DFT results

According to r2SCAN meta-GGA, O₄Y₂ (C2/m) has a low-frequency dielectric constant of 11.6. At the r2SCAN meta-GGA level, Ca5Ge3O11 (P-1) shows a low-frequency dielectric constant of 11.0.